Calculated properties

r²SCAN run on Nb2As3 [C2/m] finished: bulk modulus = 95 GPa
isotropic Eliashberg theory in r2SCAN run on MnP-type PdSi finished: superconducting temperature by isotropic Eliashberg theory in r2SCAN, with any correction for spin-orbit coupling = 0.1 K
HSE06 run on InSCl [Pmmn] finished: calculated band gap = 2.62 eV
r2SCAN+rVV10 run on ordered Mg0.5Zn0.5Te0.5Se0.5 [R3m] finished: energy of formation = -0.97 eV/atom